Calculated properties

formula	case	theory	result
H-transfer step from adsorbed CH2CCC to the Ru(0001) surface, CH2CCC* → CHCCC* + H*	-	rev-vdW-DF2	C–H distance in the transition state, breaking bond 1.50 Å; absolute value of the transition-state imaginary frequency, frozen slab 845 cm-1; net Bader charge on the adsorbate in the activated complex -0.97 e; ZPE correction to the forward barrier -0.15 eV
CH3CH2CH2CH2* → CH3CH2CH2CH* + H* on the Ni/Si-terminated NiSi(010) surface (lattice parameters b < a < c)	-	rev-vdW-DF2	C–H distance in the transition state, breaking bond 1.91 Å; absolute value of the transition-state imaginary frequency, frozen slab 746 cm-1; net Bader charge on the adsorbate in the activated complex -1.14 e; ZPE correction to the forward barrier -0.17 eV
elementary step CH2CHCHCH* + O* → CH2CHCHC* + OH* on Rh(111)	-	rev-vdW-DF2	C–H distance in the transition state, breaking bond 1.43 Å; forming H-O bond distance at the TS 1.27 Å; absolute value of the transition-state imaginary frequency, frozen slab 1697 cm-1; net Bader charge on the adsorbate in the activated complex -0.90 e; ZPE correction to the forward barrier -0.15 eV
H-transfer step from adsorbed CH2CH to the Ir(211) surface, CH2CH* → C2H2* + H*	-	rev-vdW-DF2	C–H distance in the transition state, breaking bond 1.47 Å; absolute value of the transition-state imaginary frequency, frozen slab 769 cm-1; net Bader charge on the adsorbate in the activated complex -0.28 e; ZPE correction to the forward barrier -0.14 eV
elementary step CH3CHO* + O* → CH2CHO* + OH* on Mo(110)	-	rev-vdW-DF2	C–H distance in the transition state, breaking bond 1.49 Å; forming H-O bond distance at the TS 1.19 Å; absolute value of the transition-state imaginary frequency, frozen slab 1245 cm-1; net Bader charge on the adsorbate in the activated complex -1.82 e; ZPE correction to the forward barrier -0.14 eV
cleavage of hydrogen from surface-bound CH2CCHCHCHCHCHCH, with CHCHCHCHCHCHCCH and H both staying adsorbed, on θ-CuAl2(001) terminated by aluminum	-	rev-vdW-DF2	C–H distance in the transition state, breaking bond 1.65 Å; absolute value of the transition-state imaginary frequency, frozen slab 708 cm-1; ZPE correction to the forward barrier -0.20 eV
1,3-CHD* → cyclo[CCHCH2CH2CHCH]* + H* on the Co(0001) surface	chd: 1,3-cyclohexadiene	rev-vdW-DF2	C–H distance in the transition state, breaking bond 1.70 Å; absolute value of the transition-state imaginary frequency, frozen slab 837 cm-1; net Bader charge on the adsorbate in the activated complex -0.56 e; ZPE correction to the forward barrier -0.16 eV
the reaction CHCHCCH* → CHCHCC* + H* on Co/Si-terminated CoSi2(110)	-	rev-vdW-DF2	C–H distance in the transition state, breaking bond 1.66 Å; absolute value of the transition-state imaginary frequency, frozen slab 961 cm-1; net Bader charge on the adsorbate in the activated complex -2.30 e; ZPE correction to the forward barrier -0.21 eV